{"formula": "the reaction PhEt* → cyclo[C(CHCH3)CHCHCHCHCH]* + H* on Ru(0001)", "case": "PhEt: ethylbenzene", "xc": "RPBE//rev-vdW-DF2", "remark": "not checked against measurements", "reaction energy (each species adsorbed separately) [eV]": -0.30}